DFT results

β-trisilicon tetranitride, C interstitial, net spin 2 μB at charge 0 and 1 μB at charge -1 by DFT-r2SCAN (remark: the carrier changes its orbital on the way; such barriers missed their lab check, and real ones can be far lower) → Marcus barrier height for hole trapping at the defect with charge -1 0.04 eV
reaction of adsorbed AlH(CH3)2I with adsorbed TiI3 to give adsorbed Ti(CH3)I3 and adsorbed AlH(CH3)I on Al-terminated γ-TiAl(110) by harmonic transition-state theory on r2SCAN+rVV10//rev-vdW-DF2 (remark: the same calculation in rev-vdW-DF2 missed its lab check on barriers; the energy of spin polarization is rev-vdW-DF2's; only an estimate, as no saddle converged; the slab's lower magnetic state isn't used) → log10 of the site-normalized backward rate constant in s⁻¹ at unit coverages, 300 °C 9.7
β-gallium sesquioxide, Cr-on-Ga substitution, on the Ga site with 6 O neighbours at a mean 2.00 Å, net spin 2 μB at charge +1 and 3 μB at charge 0 by HISS + one-dimensional multiphonon theory with HSE06 coupling (remark: the host also self-traps holes; such values missed their lab check badly, and real capture can be far faster) → σ$_{p}$ (direct multiphonon, 300 K, q = 0) 5.5e-16 cm²
rutile tin(IV) oxide, Ag-on-Sn substitution, in its lowest form at each charge by DD-r2SCAN (remark: the supercell may bias an open shell's anisotropy; not checked against measurements) → P$_{min}$ (q = 0), lowest principal value of the elastic dipole tensor P$_{ij}$ (P > 0 for expansion) -5.0 eV, median of the three elastic dipole tensor eigenvalues for the defect with charge 0 (positive when the crystal tends to expand) -2.2 eV, largest eigenvalue of the defect force-dipole tensor at charge 0 (positive when the defect expands the lattice) 3.9 eV
Mo(OH)Cl$_{4}$* + H* → MoCl$_{4}$* + H$_{2}$O* on the Si-terminated (10$\bar{1}$1) surface of hexagonal MoSi$_{2}$ by harmonic transition-state theory on optB88-vdW//rev-vdW-DF2 (remark: the same calculation in rev-vdW-DF2 missed its lab check on barriers; the surface itself rearranges; the saddle is only one stage's, and another may be higher; DFT didn't follow the whole path) → log10 of the forward reaction rate per site in s⁻¹ at unit coverages and 200 °C -7.5, log10 of the forward reaction rate per site in s⁻¹ at unit coverages and 300 °C -3.9, log10 of the forward reaction rate per site in s⁻¹ at unit coverages and 400 °C -1.4, log10 of the site-normalized backward rate constant in s⁻¹ at unit coverages, 300 °C 5.6
amorphous SiO2 with 4.1 OH per nm², reaction O-[C3H9Si]* + Hf(OtBu)4 → O-Hf(OtBu)3* + [C3H9Si]OtBu (Hf(OtBu)4 = tetrakis(tert-butoxo)hafnium) at a full inhibitor layer of (dimethylamino)trimethylsilane (bound by SiMe3(NMe2) + H* → SiC3H9* + C2H7N; 2.8 per nm²), less one molecule per cell,, 1.45 nm² cell, gas at 10 Pa by transition-state theory on HSE06-D3(BJ)//r2SCAN+rVV10 (remark: not checked against measurements; one patch of a glass that a learned potential made; the slab has a lower form; with estimated vibrations) → common logarithm of the forward reaction rate coefficient (per second, from the adsorbed state) at 250 °C -20.6
amorphous Ga-Zn mixed oxide with a molar Ga-to-Zn ratio of 1:5, Zn atom (bonded to 4 O; 2.27 Å from the defect) at an O vacancy (charge +2; the missing O was bonded to 4 Zn; nearest metals Zn at 2.1 Å, Zn at 2.3 Å, Zn at 2.3 Å, Zn at 2.4 Å and Zn at 2.9 Å) by DFT-r2SCAN (remark: not checked against measurements; a learned potential made the glass; without the cell's charged background, about 0.2 eV higher per unit of positive charge; with the core hole its sign may differ) → Zn 1s binding energy shift in the initial-state approximation, relative to the Zn mean in the pristine film 0.81 eV, change in the atom's initial-state Zn 1s binding energy on introducing the defect 0.56 eV
aqueous acid attack by H$_{3}$O⁺ on cluster-modeled Sc$_{2}$O$_{3}$ (Sc(OH)F(H$_{2}$O)-OSc(OH)$_{2}$(H$_{2}$O)) with hydrolytic Sc-O bond rupture, 3 further explicit waters, etchant at 1 mol/L, hydrolysis by LC-ωPBE-D3(BJ)/SMD//B3LYP-D4 (remark: this method missed its lab check; the metal has fewer neighbors than in many solids, so may react far more easily than its film; the metal may hold too few waters; ωB97M-V's barriers on metals are below measured ones; forms with a further bridge, which can be much lower, were left out) → ΔG‡(25 °C, largest rise from reactants or any earlier minimum) 57.7 kJ/mol, log₁₀(k$_{TST}$/s⁻¹) per bond (25 °C, [etchant] = 1 M) 2.7
substrate-free HfO$_{2}$ film 8 cation layers thick, cut parallel to the (110) plane of the monoclinic P21/c crystal, with 1 HCl taken up on each face per 38 Å² cell by r2SCAN+rVV10 (remark: not checked against measurements) → average bond length in cation layer 1 from the surface (averaged over both surfaces) 2.122 angstrom, average bond length in cation layer 2 from the surface (averaged over both surfaces) 2.129 angstrom, average bond length in cation layer 3 from the surface (averaged over both surfaces) 2.119 angstrom, average bond length in cation layer 4 from the surface (averaged over both surfaces) 2.125 angstrom
amorphous In-Ga-Zn oxide (In:Ga:Zn = 1:1:2), O atom (bonded to 2 Ga and 1 Zn; to 1 In, 2 Ga and 1 Zn without the defect; 2.76 Å from the defect) at interstitial H (charge -1; as a hydroxyl; nearest metals Ga at 2.4 Å, In at 2.6 Å, Zn at 2.9 Å, Ga at 3.1 Å and Ga at 3.3 Å) by HSE06 on r2SCAN geometries (remark: such values missed their lab check; a learned potential made the glass; metals trap two of the electrons, and in HSE06 such forms are almost never as stable as charge +1; includes a lasting rearrangement of the glass) → ¹⁷O quadrupolar coupling constant C_Q 4.54 MHz
HfF$_{4}$ in amorphous form, ligand transfer F* + Al(CH3)3 → CH3* + AlF(CH3)2, which hands CH3 to a top Hf atom (originally bonded to 6 F), 1.39 nm² cell by HSE06-D3(BJ)//r2SCAN+rVV10 (remark: r2SCAN+rVV10 missed its lab check on barriers; a higher saddle may lie on the way; a lower path may exist; one site of one small amorphous model) → E(TS) − E(adsorbed state) 0.04 eV, transition-state energy relative to the separated reactants -1.41 eV, reverse barrier from the adsorbed products 0.20 eV, effective barrier including desorption, defined as the largest rise from any state to a later state 1.76 eV
interstitial Bi in amorphous SiO$_{2}$, Fermi level at mid-gap by DFT-r2SCAN (remark: not checked against measurements; a learned potential made the glass) → most stable charge state 0.00 e
the gas-phase dissociative electron attachment e⁻ + ZnEt(NHMe) → Zn(NHMe) + C2H5⁻ by CCSD(T)//ωB97X-D3(BJ) (remark: not checked against measurements) → thermochemical threshold at 0 K 3.35 eV
Cl abstraction from adsorbed cyclo[CH(SiCl$_{2}$)CHCHCHCH] giving adsorbed cyclo[CH(SiCl)CHCHCHCH] and adsorbed Cl on Si-terminated C54-TiSi$_{2}$(111) by rev-vdW-DF2 (remark: this method missed its lab check) → activation barrier relative to the adsorbed reactant 0.15 eV
interstitial N at the Σ5 (210)[001] symmetric tilt grain boundary in L12 Al3Sc, 2.68 solute atoms per nm² by r2SCAN + Landauer transport (remark: this method missed its lab check on pure metals' clean boundaries; may not be converged) → added area-specific resistance vs. the undoped boundary 0.22 fΩ m², specific resistance 1.76 fΩ m², ⟨R⟩, average electron reflection probability 50.3 %, Landauer G/A 0.2863 ×10¹⁵ S/m²
reaction SiCl* + H* → HCl* + Si* on Si-terminated TiSi(210) (axes b < c < a) by r2SCAN+rVV10//rev-vdW-DF2 (remark: the same calculation in rev-vdW-DF2 missed its lab check; only an estimate, as no saddle converged) → energy barrier measured from the isolated adsorbed reactants 1.55 eV